We ran OFR2 on substitutional Hf on the Nb site (Hf_Nb) in PdNb₂Si₂ (P4/mbm) (1 out of 12) and found that its electronic density of states near the Fermi level (within about 0.4 eV) is 0.540 states/eV per atom.